Ta substituting for Co at the coincidence interface of Si-terminated CoSi2(111) with Ta-terminated WC-type TaN(0001), interfacial solute density of one atom per 0.86 nm², 7:12 surface cells in coincidence at 10.9°, TaN side strained by -2.2% and -2.2%; DFT-r2SCAN (remark: this method missed its lab check; an idealized interface, with no sites tried inside the TaN; the conductor would break within itself first); Rice-Wang strengthening energy per solute atom (positive = strengthening, negative = embrittling), solute remaining on the CoSi₂ surface: 0.66 eV; change in work of separation per unit area, solute on the CoSi₂ fracture surface: 0.12 J/m^2
the gas-phase ligand exchange Pt(CH3)2(CO)2 + GeH4 → PtH(CH3)(CO)2 + GeH3CH3; ωB97X-D3(BJ); Pt-H distance (new bond, first product): 1.60 Å; Mayer's bond order for the new platinum-hydrogen bond in the first-listed product: 0.85; net atomic charge of Pt in the first product by Hirshfeld partitioning: 0.19 e; newly formed Ge–C bond distance in product 2: 1.95 Å; Mayer's bond order for the new germanium-carbon bond in the second-listed product: 1.06; q_Hirshfeld(Ge) in product 2: 0.28 e
one NO molecule on free-standing nanoporous graphene (one C6 ring removed, 6 edge atoms each passivated by one H); r²SCAN+rVV10 (remark: r2SCAN+rVV10 missed its lab check on the few such cases measured; bonds of the sheet break open; the molecule pulls one of the sheet's atoms from its place; one such state, which may not be the lowest); energy relative to the free gas when chemisorbed: 0.216 eV
TiAlN₂ [I4₁/amd, #141], Cd interstitial migration, alloy with ordered site occupancies; DFT-r2SCAN (remark: not checked against measurements; a lower, disordered structure isn't counted); migration energy along [100]: 2.00 eV; E_m (3D): 2.59 eV; dissolution energy of Cd at the rate-limiting saddle point (reference: bulk cadmium): 14.49 eV
gas-phase dissociation Pd(NH2)(hfac)⁻ → Pd(NH2) + hfac⁻, hfac: hexafluoroacetylacetonato; ωB97M-V//ωB97X-D3(BJ) (remark: not checked against measurements); energy of dissociation at 0 K: 1.53 eV
lone Os ad-atom directly on AlN(101̄0), with no layer in between; r²SCAN+rVV10 (remark: functionals disagree on its spin); closest N separation at the diffusion saddle point (lowest-barrier hop): 1.90 Å; z_TS − z_top(clean) for the lowest-barrier hop: 1.52 Å; Bader partial charge at the lowest-barrier hop's transition state: -0.51 e; magnitude of the Hirshfeld atomic spin population N↑ − N↓ of the adatom at the easiest hop's saddle point: 1.79 μB
non-crystalline In-Zn oxide of metal composition In:Zn = 1:3, metal with a share of the trapped electrons at an O vacancy holding one H (charge -1; with two electrons trapped on metals); DFT-r2SCAN (remark: such values missed their lab check, which had only other elements; a learned potential made the glass; most sites may ionize in a larger cell; some sites aren't minima in HSE06; some sites include a lasting rearrangement of the glass; most sites are probably less stable than at charge +1); mean abs(C_Q) of ¹¹⁵In over 21 sites where the atom is In: 242 MHz; min abs(C_Q) for ¹¹⁵In over 21 sites where that atom is In: 73 MHz; largest ¹¹⁵In NMR quadrupolar coupling magnitude C_Q among 21 sites where the atom in question is indium: 428 MHz; SD (1σ) of abs(C_Q) for ¹¹⁵In over 21 In sites: 82 MHz; mean abs(C_Q) of ¹¹⁵In bonded to 3 O (3 sites): 399 MHz; mean abs(C_Q) of ¹¹⁵In bonded to 4 O (11 sites): 213 MHz
pristine (111) facet of Al, ordered monolayer of the phosphonic acid C6H7O3P (R-PO(OH)2 → RPO3* + H2, R = phenyl), grafting density 4.15 molecules/nm², 2 per simulation cell; optB88-vdW on rev-vdW-DF2 geometries (remark: this kind of calculation missed its lab check; such changes were mostly too negative; noisy by about 0.05 eV; a thicker slab binds a little more weakly); work function shift relative to the uncoated surface: -1.20 eV
N-on-O substitutional defect near the amorphous Al₂O₃/amorphous InGa₃Zn₂O₈ heterointerface, mixed Ga/In coordination (2 Ga, 1 In), 1.1 Å inside a-InGa₃Zn₂O₈ from interface 1; DFT-HSE06 (remark: one site in one model; a metastable level; the glass itself may hold the carrier; includes a wider rearrangement of the stack; not converged with the cell's size; this method missed its lab check); Fermi level above the amorphous InGa₃Zn₂O₈ VBM at which charge states +2 and +1 have equal formation energy: 2.43 eV; thermodynamic transition level (+2/+1), energy below the conduction band minimum of amorphous InGa₃Zn₂O₈: 0.43 eV; Fermi level above the amorphous Al₂O₃ VBM at which charge states +2 and +1 have equal formation energy: 2.17 eV; thermodynamic transition level (+2/+1), energy below the conduction band minimum of amorphous Al₂O₃: 3.27 eV; Fermi level above the amorphous InGa₃Zn₂O₈ VBM at which charge states +1 and 0 have equal formation energy: 2.42 eV; thermodynamic transition level (+1/0), energy below the conduction band minimum of amorphous InGa₃Zn₂O₈: 0.44 eV
polar orthorhombic (Pca21) ZrO2 with uncompensated vacancies on 3.12% of the O sites, (001) film at +2% biaxial strain, Zr32O62 cell, uniform polarization reversal with the polar and spacer layers swapping roles; DFT (LDA) (remark: not checked against measurements; an electronic state is unsure); ΔE between final and initial polarization states, E_final − E_initial, with dopants kept on their original sites: 16.3 meV per formula unit; P_s = ΔP/2 along the c axis: 52.7 μC cm⁻²
wurtzite beryllium oxide, Li-on-Be substitution paired with an O vacancy, charge +1, atom: Be with 3 O at 1.54 to 1.55 Å, 2.1 Å from the defect; PBEsol ΔSCF on r²SCAN geometries (remark: such values missed their lab check, which had only other elements); Be 1s binding energy shift with respect to the pristine bulk: 1.35 eV
cation-codoped polar orthorhombic ZrO₂ containing Zn (6.25% of cation sites) and Mo (6.25% of cation sites), unstressed, one Zr₂₈Zn₂Mo₂O₆₄ SQS, uniform polarization inversion, SA-type oxygen displacement across the cation planes, Pbcm structure on the path; HSE06 on r²SCAN+rVV10 geometries; calculated energy band gap (at the transition state): 3.2 eV